Computed values

compound; space group; system; theory; remark; formation energy [eV per atom]
ZrW3Si2; Fmm2; -; MACE-MPA-0 (machine-learned potential); -; -0.3
monoclinic Ga4 Nb1 O8; No. 12; -; N12; doubtful: it includes the strain energy of another functional's geometry; -2.1
orthorhombic Ca2 O3 V1; No. 71; -; r2SCAN meta-GGA; -; -2.9
orthorhombic Al6 Co3 Ir3 Ta4; No. 42; ordering with Fmm2 symmetry, 75% of pairs unlike; r2SCAN meta-GGA; -; -0.4
orthorhombic In2 Lu1 Ni1; No. 63; -; SevenNet-l3i5 (machine-learned potential); doubtful: it relaxed to a cell whose proportions differ from the given one's by over 8%; -0.4
tetragonal Co1 Fe4 Ge2 Ir1; No. 115; -; r2SCAN meta-GGA; -; -0.1
Ir5Co2SiGe3; P3m1; -; r2SCAN meta-GGA; doubtful: it includes the strain energy of another functional's geometry; 0.0
tetragonal Cu1 In1 O3 Pb2 S1; No. 129; -; MACE-MPA-0 (machine-learned potential); doubtful: it relaxed to a cell whose proportions differ from the given one's by over 8%; -1.0